Computed values

Bi2SSeTe, 2D sheet
functional: PBE+SOC
reciprocal of the direction-averaged inverse hole effective mass: 0.114 mₑ

PbZrO2Se (P4mm), (100)-plane biaxial strain: -1%
functional: GLLB-SC
reciprocal of the direction-averaged inverse hole effective mass: 0.696 mₑ

BaCaMgTeO6 (F-43m)
functional: PBE
reciprocal of the direction-averaged inverse hole effective mass: 1.164 mₑ

calomel (mercurous chloride), (100)-plane biaxial strain: +2%
functional: rev-vdW-DF2
remark: doubtful
reciprocal of the direction-averaged inverse hole effective mass: 0.932 mₑ